| compound | symmetry | system | method | result |
|---|---|---|---|---|
| Ge<sub>5</sub>Si<sub>6</sub>Sn | P3m1 | - | SCAN | density of states within about 0.4 eV of the Fermi level 0.063 states/eV per atom |
| InN<sub>5</sub>Sc<sub>4</sub> | I4/mmm | +1.5% (001) biaxial strain | PBEsol0 | theoretical smallest direct gap 1.923 eV |